DFT results

amorphous mixed oxide of indium, gallium and zinc in the atomic proportions 3:1:2, quenched sample no. 3, free of defects | r2SCAN ΔSCF (remark: such values missed their lab check; a learned potential made the glass) | Δ[EB(O 1s) − EB(In 3d)] (mean binding energies, relative to crystalline In2O3) 0.07 eV | avg. O 1s − Ga 2p BE separation shift (sample minus β-Ga2O3 crystal) -0.39 eV | Δ[EB(O 1s) − EB(Zn 2p)] (mean binding energies, relative to crystalline ZnO) -0.47 eV
melt-quenched amorphous InGaZnO4 (quench rate 3 K/ps), O atom (bonded to 2 Ga and 1 Zn; 3.94 Å from the defect) at an O vacancy (charge +2; the missing O was bonded to 1 In, 1 Ga and 2 Zn; nearest metals Zn at 2.1 Å, Zn at 2.2 Å, Ga at 2.2 Å, In at 2.3 Å and Ga at 2.9 Å) | LAK on r2SCAN geometries (remark: such values missed their lab check; a learned potential made the glass) | oxygen-17 quadrupolar coupling C_Q -4.33 MHz
IrAl3 (P6_3/mmc) | RPBE (remark: not checked against measurements; the lattice has imaginary phonons at 295 K in one or more functionals) | spin-summed Fermi surface area 12.4 Å⁻² | average carrier speed at the Fermi level 6.42 ×10⁵ m/s | Fermi-level DOS per atom 0.253 states/(eV atom)
pre-reaction complex of the gas-phase reaction CH3CH2OH + Si(O)(OSiH3)3 → CH3CHOH + Si(OH)(OSiH3)3, doublet; second reactant: a molecular model of a non-bridging oxygen, which is an Si-O radical; surface modeled: silica | PBE0-D3(BJ)//ωB97X-D3(BJ) (remark: not checked against measurements) | H(298 K) − ΣH(free reactants, 298 K) -36.3 kJ mol⁻¹
amorphous HfO2 with 6.7×10¹⁴ OH/cm², reaction [C4H9O3P]H* + Hf(MeCp)2Me(OMe) → [C4H9O3P]Hf(MeCp)2(OMe)* + CH4 (Hf(MeCp)2Me(OMe) = methoxo(methyl)bis(methylcyclopentadienyl)hafnium) at a full inhibitor layer of butylphosphonic acid (bound by BuPO3H2 + OH* → PC4H10O3* + H2O; 3.3 per nm²), less one molecule per cell,, supercell area 1.19 nm², p_gas = 10 Pa | transition-state theory on rev-vdW-DF2//r2SCAN+rVV10 (remark: not checked against measurements; an unconfirmed saddle; one patch of a glass that a learned potential made; with estimated vibrations) | Arrhenius Ea of the reaction from the adsorbed state at 250 °C 1.13 eV | log10 of the first-order rate constant for reaction of the adsorbed species, in s⁻¹, at 250 °C 2.5 | decadic logarithm of the reverse reaction rate constant, k in s⁻¹, at 250 °C -4.8 | log10 of the probability of reaction per gas-surface collision at 250 °C -6.2
a bilayer of GaSe-type In2SSe (Se-In-In-S from the bottom) on InSe in AbbA CbbC stacking, sites lettered from the bottom, anions in capitals, strained to a common lattice | LDA (remark: not checked against measurements) | valence band edge referenced to the upper vacuum level -6.005 eV | conduction band minimum relative to the top vacuum level -4.933 eV
dangling bond on nitrogen bridging two silicon atoms, with hydrogen introduced, near the interface of a Si3N4 film on (001)-oriented Si, d_int = 0.4 Å (in a-Si3N4, from interface #1) | r2SCAN (remark: one site in one model; the defect moves or rebonds away from this site; a lower structure may be missing; not checked against measurements) | passivation energy relative to H2 molecules (negative if exothermic) with the Fermi level at Si midgap -0.88 eV
B4C (Cm), interstitial As | r2SCAN with HSE06 band edges (remark: a lower state may be missing; the host's gap may be too narrow; the guest may have taken a host atom's site) | (+1/−1) charge transition level above the VBM 1.91 eV | (+1/−1) charge transition level below the CBM 1.89 eV
isolated system of one neutral silicon atom and one neutral tellurium atom, most stable electronic state found within the spin-unrestricted approach | scalar-relativistic r2SCAN | N↑ − N↓ at 0.7 Å separation 0.00 | N↑ − N↓ at 0.8 Å separation 0.00 | N↑ − N↓ at 0.9 Å separation 0.00 | N↑ − N↓ at 1 Å separation 0.00 | N↑ − N↓ at 1.1 Å separation 0.00 | N↑ − N↓ at 1.2 Å separation 0.00
gaseous SbBr2 | ωB97M-V//PBE0-D3(BJ) | spin multiplicity of the ground state 2
gas-phase reaction [Mg(iPr)2]2 → 2 Mg(iPr)2 | a collision-limit estimate on PBE0-D3(BJ) (remark: not checked against measurements) | log10 of an upper bound on the high-pressure rate constant in s⁻¹ at 200 °C 6.5 | log10 of an upper bound on the high-pressure rate constant in s⁻¹ at 300 °C 8.8 | log10 of an upper bound on the high-pressure rate constant in s⁻¹ at 400 °C 10.4
Mo(111) with adsorbed Al(CH3)F2 | RPBE//rev-vdW-DF2 (remark: the same calculation in rev-vdW-DF2 missed its lab check) | adsorption energy ΔE_ads (exothermic negative) -2.14 eV | formation energy w.r.t. Al(s) + CH4(g) + HF(g) + H2(g) -4.02 eV
α-Al2O3 (R-3c), Va_{O} defect, net magnetization 1 μB (q = +1), 0 μB (q = 0) | r2SCAN (remark: such barriers missed their lab check, and real ones can be far lower) | classical activation energy for electron capture at charge +1, from the CC diagram 0.99 eV | activation barrier for capture of an electron at charge +1, Marcus model 0.76 eV | classical thermal barrier for hole capture from the 1D configuration-coordinate model, starting charge state 0 0.46 eV | ΔEb for h⁺ capture (Marcus), initial charge state 0 0.46 eV
gaseous OF2, name: oxygen difluoride | ωB97X-D3(BJ) | center-to-ligand O-F separation 1.385 angstrom | bond angle ∠(F–O–F) 104 °
decomposition of surface-bound Nb(CH3O)3 to surface-bound Nb(CH3O)2 and CH3O on silicon-terminated NbSi2(10-12) | harmonic transition-state theory on RPBE//rev-vdW-DF2 (remark: the surface itself rearranges) | log10 kf(200 °C) in s⁻¹ 9.4 | log10 kf(300 °C) in s⁻¹ 10.1 | log10 kf(400 °C) in s⁻¹ 10.5 | log10 of the reverse rate constant in s⁻¹ at 300 °C, per site at unit coverages 4.1
amorphous In-Zn-O with In:Zn = 5:1, O atom (bonded to 4 In; 2.89 Å from the defect) at interstitial H (charge +1; as a hydroxyl; nearest metals In at 2.4 Å, In at 2.5 Å, In at 2.6 Å, In at 2.8 Å and In at 3.3 Å) | HSE06 on r2SCAN geometries (remark: such values missed their lab check; a learned potential made the glass) | oxygen-17 quadrupolar coupling C_Q -1.55 MHz
bare Ru(0001), reaction Ru(PhEt)(Et-chd) → Ru(PhEt)* + Et-chd* (Ru(PhEt)(Et-chd) = (1-ethyl-1,4-cyclohexadiene)(ethylbenzene)ruthenium) at a full inhibitor layer of 3-hexyne (bound by hexyne → C6H9* + ½ H2; 3.2 per nm²), 1.57 nm² cell, gas at 10 Pa | transition-state theory on r2SCAN+rVV10 (remark: not checked against measurements; a structure isn't fully relaxed; from a constrained structure, not a true saddle; its electronic state is in doubt; the inhibitors move aside, over an unknown barrier; with estimated vibrations) | Arrhenius Ea of the reaction from the adsorbed state at 250 °C 7.91 eV | log10 of the frequency factor for reaction of the adsorbed molecule in s⁻¹ at 250 °C 15.0 | log10 of the first-order rate constant for reaction of the adsorbed species, in s⁻¹, at 250 °C -61.2 | log10 of the probability of reaction per gas-surface collision at 250 °C -73.7
bare Cu2O(111), ordered monolayer of the alcohol C18H38O (R-OH → RO* + H*, R = octadecyl, H* on a surface anion), 3.23 molecules per nm², 1 per cell | rev-vdW-DF2 (remark: not checked against measurements; a non-stoichiometric surface may be more stable; protons moved, so the layer isn't quite the equation's product; includes a rearrangement of the surface) | monolayer formation energy per molecule from the uncoated substrate and the vapor (negative values favorable) -2.55 eV | areal reaction energy ΔE/A (uncoated surface and gas as reference, ΔE < 0 favorable) -8.2 eV/nm²
otherwise clean germanium (001)-(2×1) surface, reaction Cl* + H* → HCl(g) (recombinative desorption) at the two atoms of one dimer (Ge-Cl and Ge-H), slab model with a 2.56 nm² lateral cell | r2SCAN+rVV10 (remark: not checked against measurements) | reaction energy with products at infinite separation 1.95 eV | reaction energy to the adsorbed products, before desorption 1.63 eV | desorption energy of the gaseous product 0.32 eV
SiO2(101) (α-cristobalite, 4.9 F/nm²), etch step (*O)3SiF + HF(g) + NH3(g) → (*O)2SiF2 + *OH + NH3(g) (HF breaking the Si-O back bond, with NH3 as the proton's relay), simulation box with 1.63 nm² in-plane area | r2SCAN+rVV10 | E_HOMO (slab, before reaction, vs. vacuum) -9.39 eV | lowest unoccupied level of the slab relative to the vacuum level before reaction -2.32 eV | highest occupied orbital energy ε_HOMO of the slab relative to E_vac (post-step, any volatile product removed) -9.27 eV | E_LUMO − E_vac of the slab (after the step, any gaseous product desorbed) -2.27 eV
SiC (F-43m), coherent twin boundary on (111), a rotation twin, under 3% compressive strain along the plane's normal, counting the work against that constant stress, repeated every 34 Å | HSE06 on r2SCAN geometries (remark: not checked against measurements) | calculated energy gap Eg of the pristine crystal (no fault) 1.979 eV
H_i in a-Ga-Zn-O (Ga:Zn = 1:1), average of all samples | HSE06 (relaxed in HSE06) + transition-state theory with r2SCAN prefactors (remark: a learned potential made the glass; the activation energy is too high, to judge by measurements) | Ea from an Arrhenius fit of the defect diffusivity over 100–400 °C, charge state +1 1.19 eV
CH3CHCHC(a) → CH3CCHC(a) + H(a) on CoSi(100)-Co/Si | r2SCAN+rVV10//rev-vdW-DF2 (remark: the same calculation in rev-vdW-DF2 missed its lab check; the slab's lower magnetic state isn't used) | reaction barrier measured from the adsorbed reactant 0.73 eV
third transition state in the aqueous cleavage of the Si-H bond of SiH2(SiH3)-H (a cluster model of silicon) by OH⁻, 3 further explicit waters, etchant at 1 mol/L, associative path; at this point: H transfer | B3LYP-D4/C-PCM | silicon–hydrogen separation along the bond to the leaving group 3.343 angstrom | imaginary frequency magnitude 883 cm^-1
amorphous mixed oxide of indium, gallium and zinc in the atomic proportions 1:3:2, O atom (bonded to 1 In and 2 Ga at 1.85 to 2.17 Å), quenched sample no. 1, free of defects | r2SCAN (remark: such values missed their lab check; a learned potential made the glass) | oxygen-17 quadrupolar coupling C_Q 5.06 MHz | quadrupole asymmetry parameter η 0.45
Cl substituted for Si at the (211) twin boundary of C11b-type MoSi2, Si substitutional site, 1.2 Å off the boundary plane, 1 solute/0.85 nm² | r2SCAN (remark: not checked against measurements) | solute segregation energy, referenced to a substitutional site in bulk MoSi2 (negative values favour segregation) -1.62 eV
(100) surface of β-ZrF4, reaction Zr* + F* + HCl(g) → ZrCl* + HF(g) at a top Zr atom (originally bonded to 6 F), periodic surface cell, 1.54 nm² in area | r2SCAN+rVV10 (remark: not checked against measurements) | energy change on ligand uptake 0.26 eV
thermal ALD of Ni2Si on Ni-terminated δ-Ni2Si(100) (axes b < a < c) from Ni(CH2CHCH2)Cp, then SiCl4, then H2, doses: 10 Pa for 2 s then 100 Pa for 10 s then 100 Pa for 10 s, with 5 s purges | a mean-field microkinetic model on r2SCAN+rVV10//rev-vdW-DF2 (worse than guessing on published processes) (remark: this model missed its lab check; growth from the precursor alone may be false; the precursor already loosens a ligand as it lands; the model has no sink for the precursor's carbon, so any that stays limits growth; no sign that the precursor is stable; a dose's limit may be the assumed depth at some temperatures) | highest temperature of the ALD window, scanned from 50 to 400 °C 400 °C
TiCpCl2 adsorbed on N/Ti-terminated TiN(100) | rev-vdW-DF2 (remark: this method missed its lab check) | formation energy w.r.t. Ti(s) + CH4(g) + HCl(g) + H2(g) -0.04 eV
isolated Cl2 molecule on a freestanding monolayer of hexagonal BN with a four-atom nanopore (one nitrogen atom and its three neighbors missing) whose 6 rim atoms are replaced by oxygen, at the maximum of the minimum-energy path through the sheet | r2SCAN+rVV10 | centre-of-mass height above the mid-plane of the sheet 0.91 angstrom | lateral center-of-mass offset from the defect center 0.45 angstrom | acute angle between the molecule's axis and the sheet's normal 24 degrees | q_Bader(molecule) 0.01 e | d_min(Cl_mol–O_sheet) 2.65 angstrom | Cl-Cl bond length in the molecule 1.961 Å
cubic diamond (C), Cl_{C} defect, charge +1, spin 1, about C2v symmetry, nucleus: C with 4 C at 1.52 to 1.55 Å, 2.25 Å from the atom with the most spin, mean of 4 alike | r2SCAN on HSE06 geometries (remark: in a test radical the isotropic part was over 25% off the all-electron value) | isotropic ¹³C hyperfine coupling constant 18.6 MHz | b(¹³C) (where A∥ = a + 2b) 1.57 MHz
fluorine interstitial (F_i) in amorphous Ga2O3, site where it relaxes to a fluoride ion in charge state -1, F coordinated to two Ga atoms at 1.92 and 2.12 Å, EF at the CBM, relative to ½F2 | HSE06 (remark: a learned potential made the glass; not checked against measurements; one site in one model) | formation energy in charge state -1 -3.71 eV